Compound & Space group & Method & DOS at EF [per eV per atom] \\
\hline
1T-PdSe2 & P-3m1 & r²SCAN+rVV10 & 0.39 \\
In9Zr2 & P-3m1, no. 164 & r2SCAN & 0.48 \\
Sr2PdCuN & P4/mmm & r2SCAN & 0.18 \\
D024 Al3Dy & - & r2SCAN & 0.23 \\
Sr2AuN & Cmcm & r2SCAN & 0.082 \\
Zn2Au2CuZr & P-3m1, no. 164 & r2SCAN & 0.57 \\
Sr3Al2Ge2 & Immm & r2SCAN & 0.27 \\
Mg8AgAu2 & C2/m & r2SCAN & 0.32 \\
Sn2Pd2ScLa & P-3m1, no. 164 & r2SCAN & 0.35 \\
GaVHf & I4/mmm, no. 139 & r2SCAN & 0.42 \\
HgPtO2 & R-3m & r2SCAN & 0.35 \\
PdCaGe & P-62m, no. 189 & r2SCAN & 0.39 \\
Pd15CuIn4 & P4/mmm & r2SCAN & 0.67 \\
Rh2ScSb & P4/mmm, no. 123 & r2SCAN & 0.76 \\
Rh2Cr & P63/mmc, no. 194 & r2SCAN & 0.73 \\
HgTh3C & Pm-3m, no. 221 & r2SCAN & 0.67 \\